Calculated properties

GGA-PBEsol run on Mn2AlSi (Immm) finished: density of states N(E) averaged over approximately EF ± 0.4 eV = 0.607 states/eV per atom, spin polarization near EF = -40.29 %, maximum spin magnetic moment on a single atom = 1.984 μB
HSE12 run on Ta3Au2 (I4/mmm) finished: density of states N(E) averaged over approximately EF ± 0.2 eV = 0.412 states/eV per atom
r²SCAN run on CdZn4Te5 (P3m1) finished: formation energy from the elements = -0.5 eV/atom
MACE-MPA-0 (machine-learned potential) run on SnCN2 (P63/mmc) finished: volume = 17 Å³ per atom